| Compound | Space group | Case | Method | Remark | Result |
|---|---|---|---|---|---|
| monoclinic HfO2(001) after fluorination, with 7.6 F atoms/nm² in bridge sites | - | F atom (bonded to 2 Hf of the surface) of reacted F2 (split into 2 × F (on Hf)), surface coverage 0.95 nm⁻² | HSE06 ΔSCF on r²SCAN+rVV10 geometries | not checked against measurements; one of several forms of this termination; the surface is metastable, as it has a lower form; other products may be lower | core-level F 1s binding-energy shift (relative to F bonded to F in gaseous F2) -5.61 eV |
| Ni2Si | Pnma | Sb migration by the vacancy mechanism, starting from Sb on Ni's site and a vacancy of Ni, whose lowest pair has Sb moved to Si's site, axes b < a < c | r²SCAN | this method missed its lab check; an upper bound | activation energy of diffusion at a fixed vacancy concentration 0.78 eV |
| bare Si0.5Ge0.5(100) slab with surface dimers buckled in a p(2 × 2) pattern | - | O atom (bonded to 2 Si of the surface) of reacted O2 (split into O (on Si) and O (on Ge and Si)), surface coverage 0.82 nm⁻² | HSE06 ΔSCF on r²SCAN+rVV10 geometries | one random arrangement of the alloy; other products may be lower | core-level O 1s binding energy (from the vacuum level of the adsorbate-free surface, calibrated to one measured line) 535.69 eV |
| surface reaction N2O_ads → N2_ads + O_ads on Ir(111) with 2.9 × 10¹⁴ cm⁻² of preadsorbed CH2CHCH2 | - | periodic surface cell of 1.03 square nanometres | rev-vdW-DF2 | not checked against measurements | reaction energy (each species adsorbed separately) -1.91 eV |
| Cu | #225 | ordered substitutional alloy with Ag occupying 1/16 of the Cu sites, neutral Im-3m Cu15Ag cell, [110] uniaxial tensile loading, all other stresses relaxed to zero | r²SCAN | - | strain energy (at 1% tensile strain) 0.5 meV/atom; strain energy (at 2.5% tensile strain) 2.9 meV/atom; strain energy (at 5% tensile strain) 9.6 meV/atom; strain energy (at 6.2% tensile strain) 13.6 meV/atom; strain energy (at 7.5% tensile strain) 17.7 meV/atom; strain energy (at 8.1% tensile strain) 19.8 meV/atom |
| H-covered (000-1) surface of GaN | - | neutral B atom on Ga's site, 3/4 ML H, 1.05 nm² supercell | ωB97M-V//r²SCAN+rVV10 | r2SCAN+rVV10 missed its lab check | segregation energy from the sixth atomic layer to the second atomic layer (negative if favourable) -0.88 eV; segregation energy from the sixth atomic layer to the fourth atomic layer (negative if favourable) -0.08 eV |
| reaction Si2H6* → 2 SiH3* on Ni/Si-terminated NiSi(111) precovered with 1.3 iPr-amd per nm² | - | 1.54 nm² cell, iPr-amd: N,N'-diisopropylacetamidinate | harmonic transition-state theory on RPBE//rev-vdW-DF2 | an adsorbed state may be short-lived; the reactant is unbound in this method, so this means little | log10 of the forward rate constant in s⁻¹ (200 °C) -1.2; log10 of the forward rate constant in s⁻¹ (300 °C) 0.8; log10 of the forward rate constant in s⁻¹ (400 °C) 2.2 |
| reaction TiN(s) + Ti(CH3CH(CH3)O)4(g) → 2 TiO2(s) + 5 C(s) + 1/2 N2(g) + 7 CH4(g) | - | - | RPBE//rev-vdW-DF2 | this method missed its lab check, putting depositions too far uphill | electronic reaction energy -4.94 eV; reaction free energy with each gas at 1 bar (200 °C) -9.31 eV; reaction free energy with each gas at 1 bar (300 °C) -10.08 eV; reaction free energy with each gas at 1 bar (400 °C) -10.84 eV |
| rearranged form of bare β-Ga2O3(010), then modified (O replaced by 2 F: 0.7 per nm²) | - | recoil ejection of GaF from the surface, GaF kicked as a unit along the outward surface normal, shared ligands included, bound by 3 Ga-O and 1 F-Ga bonds, Ga 0.53 Å below the topmost atom, 1.37 nm² supercell, T = 0 K | r²SCAN | not checked against measurements | frozen-atom removal energy (to take neutral GaF far away with every atom frozen) 9.05 eV |
| amorphous In-Ga mixed oxide with a molar In-to-Ga ratio of 1:1 | - | O atom (bonded to 2 In and 2 Ga at 1.93 to 2.39 Å), pristine, quenched model 6 | r²SCAN | such values missed their lab check; a learned potential made the glass | quadrupole coupling C_Q of ¹⁷O -2.93 MHz; field-gradient asymmetry η 0.47 |
| a free-standing (001) film of 6 cation layers cut from polar orthorhombic (Pca21) ZrO2 | - | polar axis c, 1×2 cell, with 2 × (OH⁻ added on the positive face and H⁺ added on the negative face), doped with 1 Hf for Zr per 53 Å² cell, dopants in the outermost cation layer at the polarization's positive face | r²SCAN+rVV10 | not checked against measurements | mean effective coordination number of Hf 5.7; mean bond length of Hf 2.078 Å; mean Bader charge of Hf 2.62 e; mean change in the bond vectors far from the dopants 0.00 Å |
| Re-substituted 2H-WSe2 (P63/mmc, 2% of W replaced, N_Re = 3.2×10²⁰ cm⁻³) | - | bulk layered host, neutral dopants in periodic supercell geometry, lattice held at undoped r2SCAN+rVV10 values, site sym. mm2, w/o SOC | TASK on r²SCAN+rVV10 geometries | not checked against measurements; another form is close in energy, and other methods may prefer it | computed mean energy of the majority-spin impurity band in the gap (above the valence band edge) 0.91 eV; computed bottom of the majority-spin impurity band in the gap (above the valence band edge) 0.88 eV; computed top of the majority-spin impurity band in the gap (above the valence band edge) 0.93 eV; filling of the majority-spin impurity band in the gap 100 %; share on Re of the majority-spin impurity band in the gap 33 %; share on Re's neighbors of the majority-spin impurity band in the gap 13 % |
| hydroxylated monoclinic ZrO2(-111), with 4.5 bridging OH per nm² | - | surface Zr atom (bonded to 6 O, and to Cl of the adsorbate; 1.5 Å below the adsorbate-free surface's top heavy atom; one of 2 alike) beside intact adsorbed TiCl4, coverage 0.75 per nm² | r²SCAN ΔSCF on r²SCAN+rVV10 geometries | its lab check passed, but had no case like this; its calibration, in a metal, may not carry over; a bond of the surface opens; less sure for a transition metal in a compound | core-level Zr 3d5/2 binding energy (from the vacuum level of the adsorbate-free surface, calibrated to one measured line) 186.25 eV |
| Mo | Im-3m | Ti-P pair (Ti on Mo's site and P on Mo's site), 108-site supercell, 4.46 Å apart, on lattice sites 4.46 Å apart, sharing 2 host neighbours | PBEsol on rescaled r²SCAN geometries | the same calculation in r2SCAN missed its lab check on indium's pairs in Cu and Ag | binding energy (positive if they attract) -0.019 eV |
| amorphous indium gallium zinc oxide with an atomic ratio of In:Ga:Zn = 1:2:1 | - | Ga atom (bonded to 4 O; 3.27 Å from the defect) at interstitial H (charge -1; as a hydroxyl; nearest metals Ga at 2.4 Å, Ga at 2.5 Å, In at 3.1 Å, Ga at 3.3 Å and Ga at 3.3 Å) | r²SCAN | not checked against measurements; a learned potential made the glass; metals trap two of the electrons, and in HSE06 such forms are almost never as stable as charge +1; includes a lasting rearrangement of the glass; without the cell's charged background, about 0.2 eV higher per unit of positive charge; with the core hole its sign may differ | initial-state Ga 1s binding-energy shift (relative to its element's mean in the defect-free film) -0.16 eV; initial-state Ga 1s binding-energy shift (relative to the same atom without the defect) 0.07 eV |
| wurtzite GaN | #186 | Li–Mn complex (Li_{Ga}–Mn_{Ga}), charge +1, spin 1/2, about Cs symmetry, nucleus: Ga with 4 N at 1.93 to 1.95 Å, 5.19 Å from the atom with the most spin | PBEsol on HSE06 geometries | the ground state is unsure; may not be the lowest state of this charge; may be spin-contaminated; the isotropic part lacks core polarization | isotropic ⁶⁹Ga hyperfine coupling a 67.8 MHz; axial ⁶⁹Ga hyperfine coupling b (A∥ = a + 2b) -1.95 MHz |
| aqueous deprotonation step [Cd(C2H5O7P2)(H2O)4]⁻ → [Cd(C2H4O7P2)(H2O)4]²⁻ + H⁺ | - | ligand, in any protonation state: 1-hydroxyethane-1,1-diphosphonate | r²SCAN-D4/SMD//B3LYP-D4 with 12 explicit outer waters | the same calculation in ωB97M-V/SMD missed its lab check; the method's mean absolute error on like measurements is 2.6 log units | pKa at 25 °C 7.3 |
| As-vacancy defect near the interface of pseudomorphically strained In0.5Al0.5As on In0.5Ga0.5As(001) | - | 0.7 Å into the In0.5Ga0.5As from interface 1, at a site bonded to 1 Al + 1 Ga + 2 In | HSE06 | one site in one model; one charge is only metastable; this method missed its lab check | transition level above valence band of In0.5Ga0.5As (+1/0) 0.78 eV; transition level below conduction band of In0.5Ga0.5As (+1/0) -0.26 eV; transition level above valence band of In0.5Al0.5As (+1/0) 1 eV; transition level below conduction band of In0.5Al0.5As (+1/0) 0.34 eV; transition level above valence band of In0.5Ga0.5As (+1/-1) 0.74 eV; transition level below conduction band of In0.5Ga0.5As (+1/-1) -0.23 eV |
| adsorbate-free Ta (110) facet | - | surface Ta atom (bonded to H and 10 Ta, and to C and Ga of the adsorbate; 0.3 Å above the adsorbate-free surface's top heavy atom) beside the adsorbed product of the step GaMe3 → GaMe2* + Me*, surface coverage 0.81 nm⁻² | r²SCAN ΔSCF on r²SCAN+rVV10 geometries | its lab check passed, but had no case like this; the product may have lower forms | core-level Ta 4f7/2 binding energy (from the Fermi level, calibrated to one measured line) 22.30 eV; core-level Ta 4f7/2 binding-energy shift (relative to the substrate's own line) 0.74 eV; initial-state part of the Ta 4f7/2 shift (relative to the substrate's own line) 0.79 eV; final-state (screening) part of the Ta 4f7/2 shift (relative to the substrate's own line) -0.05 eV |
| AlN (0001) face with adsorbed fluorine (F/top-layer Al atomic ratio = 0.75) | - | surface Al atom (bonded to F and 3 N; 1.7 Å below the adsorbate-free surface's top heavy atom; one of 2 alike) beside reacted InMe3 (split into C2H6In (on Al and F) and CH3 (on Al)), surface coverage 1.00 nm⁻² | r²SCAN ΔSCF on r²SCAN+rVV10 geometries | its lab check passed, but had no case like this; the slab has an unscreened polarization field; the slab's own field lowers the top's lines by roughly 0.55 eV against the substrate's; other products may be lower | core-level Al 2p3/2 binding-energy shift (relative to the substrate's own line) -0.51 eV; initial-state part of the Al 2p3/2 shift (relative to the substrate's own line) -0.94 eV |
| adsorbate-free Au (111) facet | - | Cl atom (in Cl4Mo; bonded to Mo; Cl-Mo 2.31 Å) of the adsorbed product of the step MoCl5 → MoCl4* + Cl*, surface coverage 0.86 nm⁻² | r²SCAN ΔSCF on r²SCAN+rVV10 geometries | not checked against measurements; the real surface's full reconstruction is left out; the product may have lower forms | core-level Cl 2p3/2 binding-energy shift (relative to Cl bonded to H in gaseous HCl, after adding the adsorbate-free surface's work function) -4.43 eV; initial-state part of the Cl 2p3/2 shift (relative to Cl bonded to H in gaseous HCl, after adding the adsorbate-free surface's work function) -0.13 eV; final-state (screening) part of the Cl 2p3/2 shift (relative to Cl bonded to H in gaseous HCl, after adding the adsorbate-free surface's work function) -4.30 eV |
| Si2H6 on the Si-terminated (111) surface of NiSi2 precovered with 9.5 Cl/nm² | - | periodic surface cell of 1.15 square nanometres | optB88-vdW//rev-vdW-DF2 | the same calculation in rev-vdW-DF2 missed its lab check on clean surfaces; the surface itself rearranges | adsorption energy (negative if bound) -0.38 eV; change in adsorption energy from the clean surface (positive if weaker) 0.06 eV |
| Al2Au | #225 | vacancy-assisted Ag migration, substitutional on the Al site, paired with V_Al | optB86b-vdW on r²SCAN geometries | not checked against measurements; activation energies built on it missed their lab check | migration barrier (in all three dimensions) 0.91 eV; top of the highest hop in which the guest moves (above the lowest guest-vacancy pair) 0.75 eV |
| β-Ga2O3(-201) capped with amorphous Al2O3 | - | O atom (bonded to 3 Ga at 1.82 to 1.98 Å; 4.4 Å from the defect's centre; 5.9 Å into the β-Ga2O3 from the interface) at an O vacancy with added 2 H (charge +4; 2.5 Å into the β-Ga2O3 from the interface) in a stack | PBEsol ΔSCF on HSE06 geometries | atoms' shifts narrowly missed their lab check; one small model of the interface; the glass has partly ordered; includes a wider rearrangement of the stack; atoms move off their sites; the passivant doesn't stay bonded at the defect | core-level O 1s binding-energy shift (relative to the same atom without the defect) 0.65 eV; initial-state part of the O 1s shift (relative to the same atom without the defect) 0.71 eV; final-state (screening) part of the O 1s shift (relative to the same atom without the defect) -0.06 eV |
| an In dangling bond (backed by two P and one O) near the interface of HfO2 on In-terminated InP(001) | - | 1.0 Å into the InP from interface 2, the lower cation-terminated (001) face of InP against HfO2, Fermi level at the VBM of InP, against H2 molecules | HISS | one site in one model; not checked against measurements | formation energy from the H-passivated site (charge +1) -1.90 eV |
| previously adsorbate-free (110) face of rutile-structure GeO2 in which 2 fluorine atoms take the place of each of 2.8 oxygen atoms per nm² | - | in-plane supercell area: 1.07 nm2 | r²SCAN+rVV10 | sensitive to the slab's thickness | highest occupied level of the slab's upper half (relative to vacuum) -9.12 eV; lowest unoccupied level of the slab's upper half (relative to vacuum) -5.98 eV |
| Al(CH3CH(CH2)CH3)2(EtCp) adsorbed on Al-terminated NiAl(100) | - | - | r²SCAN+rVV10//rev-vdW-DF2 | the same calculation in rev-vdW-DF2 missed its lab check; a bond is so stretched that an adsorbate may be little more than its pieces; an adsorbate's ring lies on the surface, and has nearly left its metal; some starts fell apart, so it may be short-lived | adsorption energy (negative if bound) -2.96 eV; formation energy (against Al(s), CH4(g) and H2(g)) 10.59 eV |
| amorphous In-Ga mixed oxide with a molar In-to-Ga ratio of 1:2 | - | In atom (bonded to 6 O; to 5 O without the defect; 2.83 Å from the defect) at an O vacancy holding one H (charge -1; as H on metal; the missing O was bonded to 2 In and 1 Ga; nearest metals In at 1.9 Å, In at 1.9 Å, Ga at 1.9 Å, In at 3.3 Å and Ga at 3.5 Å) | r²SCAN | such values missed their lab check, which had only other elements; a learned potential made the glass; metals trap two of the electrons, and in HSE06 such forms are almost never as stable as charge +1 | quadrupole coupling C_Q of ¹¹⁵In 278 MHz; field-gradient asymmetry η 0.18 |
| zinc-blende CdTe | - | Pd dopant on a Cd site | G0W0 from r²SCAN + r²SCAN+rVV10 relaxation energies | spin-orbit coupling matters here, and is left out; less sure for a partly filled d or f shell; a charge may not be stable; not converged with the cell's size; not checked against measurements | transition level above valence band (-1/-2) 1.76 eV |
| amorphous Si40C44H60 (SiC:H, [H] = 42 at.%) | - | reaction Si-H + HBr → Si-Br + H2 of one molecule with one Si-H bond, at one 1.5 Å bond picked for a low transition state, with the attacked Si bonded to 1 H and 3 C, and the leaving H to 1 Si, in the product | r²SCAN+rVV10 | the glass is a bond-switching model | distance from the attacked Si to the molecule's Br 2.29 Å |
| precursor complex in the gas-phase ligand metathesis of SiHCl(CH3)2 with Al(CH3)3 giving SiH(CH3)3 and Al(CH3)2Cl | - | singlet spin state | ωB97X-D3(BJ) | - | Al-Cl distance (bond that the reaction forms) 2.59 Å; Al-Cl Mayer bond order (bond that the reaction forms) 0.29 |
| bare anatase-phase TiO2 (101) substrate | - | Al atom (bonded to 3 C, and to O of the surface) of intact adsorbed AlMe3, surface coverage 0.86 nm⁻² | r²SCAN+rVV10 | - | shortest bond length Al-C 1.95 Å; longest bond length Al-C 2.11 Å; bond length Al-O (to the surface) 1.82 Å; height above the adsorbate-free surface's top heavy atom 1.8 Å |